[PBEsol] NbSi in Cmcm: electronic DOS in a window of about ±0.2 eV centered on the Fermi energy = 0.554 states/eV per atom, mean carrier speed at the Fermi energy = 5.084 10⁵ m/s, unscreened plasma energy averaged over polarisation directions = 5.433 eV, (ρλ)_avg over directions = 9.718 10⁻¹⁶ Ω m²